Calculated properties

Ga2VTa (space group Pm) by r2SCAN+rVV10+SOC => N(E) within ~0.4 eV of EF 0.379 states/eV per atom
Ta2Sn2S7Se (space group P3m1), -1.5% uniaxial strain along [11-20] by MVS => N(E) within ~0.4 eV of EF 0.277 states/eV per atom
CaGeIn4Se8 (space group R3m), on the lattice of CaGeIn4S8 by r2SCAN+D3(BJ) (remark: doubtful: a control may not isolate what it is meant to, or may not be quite as described) => N(E) within ~0.4 eV of EF 0.136 states/eV per atom
Al3AuPd5Zr3 (space group Imm2) by PBEsol => N(E) within ~0.4 eV of EF 0.550 states/eV per atom, maximum phonon frequency at Γ (simulation cell) 276.9 1/cm